{"formula": "SnGeSi4", "sg": "Imm2, orthorhombic", "xc": "HSE06@PBE", "calculated energy gap [eV]": 0.84}